Computed values

rhombohedral Mo₃PtSe₈ (R-3); HSE06; average volume per atom: 20 Å³/atom
tetragonal IrCuAl₂ (P4/mmm); PET-OMAD-S (machine-learned potential); average volume per atom: 13 Å³/atom
monoclinic Li₄AgAu₃O₄ (C2/m); SevenNet-l3i5 (machine-learned potential); GH: 20.77 GPa; aggregate Young's modulus Y (VRH): 56.30 GPa; ν_VRH: 0.355; aggregate compressional wave velocity VP: 3.334 km s⁻¹; speed of sound (shear waves, polycrystal): 1.579 km s⁻¹; ΘD (elastic): 224.2 K
hexagonal LaPdSn (P-6m2); PBEsol; formation enthalpy: -0.9 eV atom⁻¹
rhombohedral La₃FeBi (R3m); r2SCAN; DOS near EF (about ±0.2 eV): 0.802 states/eV per atom
monoclinic KSnFI₂ (P2₁/m), (001) in-plane biaxial strain of +1.5%; HSE06+D3(BJ); computed lowest direct band-gap energy E_dir: 3.137 eV; strain energy per atom: 1.266 meV atom⁻¹; average in-plane stress (tensile positive): 0.434 GPa
hexagonal Lu₂ZnC (P6₃/mmc); HSE06 (remark: doubtful: it relaxed to a cell whose proportions differ from the given one's by over 8%); formation enthalpy: -0.3 eV atom⁻¹
monoclinic Au₂SnS₃ (Cc); HSE06; computed lowest direct band-gap energy E_dir: 1.891 eV